First-principles data

Compound, Space group, Case, Theory, Remark, Result
hexagonal titanium, #194, "randomly distributed B interstitials, mean over directions with stationary atoms, 3.1 defects for every 100 sites of the host lattice", PBEsol + Kubo-Greenwood, not checked against measurements, residual electrical resistivity 81.9 μΩ-cm; residual resistivity per unit defect concentration 26 μΩ cm per % of sites
hydroxylated (101) surface of α-cristobalite SiO2 with 4.9 single silanol groups nm⁻², -, "etch step (*O)3Si(OH) + HCl(g) + H2O(g) → (*O)3SiCl + H2O(g) + H2O(g) (HCl replacing OH, with H2O as the proton's relay), surface area of 1.63 nm² per cell", rev-vdW-DF2//r2SCAN+rVV10, not checked against measurements, "total binding energy of the two co-adsorbed molecules before reaction (negative if bound) -1.28 eV; ΔE_rxn (separated reactants → separated products) 0.19 eV; reaction energy before product desorption, relative to the separated reactants -0.24 eV; total desorption energy of both gaseous products 0.43 eV"
initially clean monoclinic HfO2(-111) with 10.7 HCl per nm² adsorbed, -, surface area of 1.31 nm² per cell, r2SCAN+rVV10, "a rebuilt layer, which a real surface needn't reach; from a provisional projection", "average Hf-O back-bond ICOHP before surface modification (bonds that stay intact, surface Hf that receives 1 added Cl) -4.35 eV; bond-averaged ICOHP for intact back bonds from surface Hf with 1 added Cl to neighboring O, after modification -4.51 eV"
"Zr(NEtMe)4 adsorbed on bare cubic TaN(100), distorted", -, "coverage 0.65 per nm², intact", r2SCAN+rVV10, "the thin slab distorts; the surface is metastable, as it has a lower form", surface deformation energy 1.01 eV; deformation energy of the adsorbate 2.52 eV; interaction energy of the deformed adsorbate and surface -7.42 eV; nonlocal dispersion contribution to the adsorption energy -1.56 eV
As2Se3, C2/m, "Hf on As's site, on the 4i site with 6 Se neighbours at a mean 2.68 Å", DD-RSH-CAM, -, "nearest-neighbour distance d_NN of Hf (neighbour: Se), charge +1 2.62 Å; off-center displacement of Hf (charge state +1) 0.13 Å; nearest-neighbour distance d_NN of Hf (neighbour: Se), charge -1 2.58 Å; off-center displacement of Hf (charge state -1) 0.13 Å"
w-CoO(0001) with a bridging OH density of 5.7 × 10¹⁴ cm⁻² (Co native oxide model), -, "bis(ethylcyclopentadienyl)ruthenium adsorbed on a full inhibitor layer of acetylacetone (enol) (bound by Hacac + OH* → C5H7O2* + H2O; 2.8 per nm²), A = 1.40 nm² per cell", transition-state theory on optB88-vdW//r2SCAN+rVV10, not checked against measurements; this method nearly closes the oxide's gap; with estimated vibrations, "E_a(molecular desorption, 250 °C) in the Arrhenius rate law 0.90 eV; log10 of the molecular desorption rate constant in s⁻¹ at 150 °C 7.5; log10 of the molecular desorption rate constant in s⁻¹ at 250 °C 9.6; log10 of the molecular desorption rate constant in s⁻¹ at 350 °C 10.9"
reaction Ir(EtCp)(cod)* → Ir(cod)* + (EtCp)* on Ir(111) precovered with 3.7 NH per nm², -, "1.61 nm² cell, cod: 1,5-cyclooctadiene", RPBE//rev-vdW-DF2, "the search may have missed a lower arrangement of the layer; the saddle is mainly another motion than the bond's breaking; the reactant is unbound in this method, so this means little", activation energy from the adsorbed reactant 2.00 eV
gas-phase reaction [GaH2(SMe)]2 → 2 GaH2(SMe), -, -, a collision-limit estimate on r2SCAN-D4//PBE0-D3(BJ), not checked against measurements, log10 of an upper bound on the high-pressure rate constant in s⁻¹ at 200 °C 2.7; log10 of an upper bound on the high-pressure rate constant in s⁻¹ at 300 °C 5.5; log10 of an upper bound on the high-pressure rate constant in s⁻¹ at 400 °C 7.5